PBE predicts that MgY4Co (F-43m) has a ΔEf of -0.1 eV/atom.

PBE+U gives CuFeSe2O8 (C2/m) a largest local spin magnetic moment μ_spin of 3.780 Bohr magnetons.

PBEsol gives Pb3S2Se (Immm) (+1.5% uniaxial deformation along [100]) a V/N of 27 Å³ per atom.

As measured, unstrained AlCu (C2/m) has a band gap of 0 eV (metallic, no gap). PBEsol gives AlCu (P4/mmm) (+0.75% biaxial strain in the (001) plane) a calculated bandgap of 0.0 eV.

PBE+U predicts that YIn3O6 (R3) has a CBM effective mass of 0.26 m0.

PBEsol gives ReZn (Pm-3m) a V/N of 14 Å³ per atom.

LDA predicts that Cr2CoAl (F-43m) (remark: doubtful) has a near-Fermi-level density of states (DOS, window half-width ≈ 0.2 eV) of 0.871 states/eV per atom and an average vF of 1.621 10⁵ m/s.

PBEsol gives CoNi3GeSi3 (Pm) (+6.75% shear strain between [100] and [010]) an average nearest-neighbor distance ⟨dNN⟩ of 2.256 angstrom, a shortest bond length from Si to its first coordination sphere of 2.242 angstrom and a maximum first-shell bond length around silicon of 2.704 angstrom.

optB88-vdW predicts that Al8Te2Se3S3 (P3m1) (remark: doubtful: it includes the strain energy of another functional's geometry) has a ΔEf of -0.9 eV/atom.

GLLB-SC predicts that Ga2InP3 (P3m1) ((0001)-plane biaxial strain: -2.25%) (remark: doubtful) has a CBM effective mass of 0.12 m0.

PBE gives MgPbTi2O6 (I4mm) a lowest ω_opt(Γ) (< 0 if imaginary) of -52.15 cm^-1, a ⟨ε∞⟩ of 4.995, a directionally averaged long-wavelength refractive index of 2.235 and a linear birefringence (e-ray index minus o-ray index) of -0.038.

LDA gives KTiSe2 (R3m) a net magnetization of 0.0 μ_B/atom.

HSE06@PBE gives defect chalcopyrite CdGa2Te4 (I-4) a calculated bandgap of 1.7 eV.

MACE-MPA-0 (machine-learned potential) predicts that Pb2ZrHfO6 (Pmm2) (+2% biaxial strain in the (001) plane) has a V/N of 15 Å³ per atom.

LDA gives Fe2CoAl (P4/mmm) (applied [110]–[001] shear of +4.5%) a near-Fermi-level density of states (DOS, window half-width ≈ 0.2 eV) of 0.972 states/eV per atom, an average vF of 2.322 10⁵ m/s, a spin polarisation near the Fermi level of -55.98 % and a largest local spin magnetic moment μ_spin of 1.875 Bohr magnetons.

SCAN predicts that zinc-blende Si0.5Ge0.5 (F-43m) has a V/N of 21 Å³ per atom.